DFT results

diffusion of the pair of substitutional O and a vacancy on N sites along the Σ13 (31-40) twin boundary in WC-type TaN | GGA-PBEsol (remark: not checked against measurements) | segregation energy relative to the same defect in bulk TaN (negative = favourable): -3.76 eV